Computed values

| compound | symmetry | system | functional | ¹⁴N NQCC [MHz] | spin-up minus spin-down electron count in the atom's Voronoi cell [electrons] |
|---|---|---|---|---|---|
| wurtzite GaN | P63mc | Os on Ga's site, charge +2, spin 1/2, about Cs symmetry, nucleus: N with 1 Os at 1.96 Å and 3 Ga at 2.01 to 2.03 Å, 1.96 Å from the atom with the most spin | r2SCAN on HSE06 geometries | 1.59 | 0.059 |
| zinc oxide ZnO | - | Nᵢ defect, charge 0, spin 1/2, about Cs symmetry, nucleus: N with 1 O at 1.36 Å and 2 Zn at 1.93 to 1.94 Å, part of the defect and with the most spin | r2SCAN on HSE06 geometries | -5.74 | 0.730 |
| aluminum nitride AlN | - | Y_Al defect, charge +1, spin 1/2, about Cs symmetry, nucleus: N with 3 Al at 1.85 to 1.88 Å and 1 Y at 2.14 Å, 3.68 Å from the atom with the most spin, mean of 2 alike | r2SCAN on HSE06 geometries | -0.92 | 0.041 |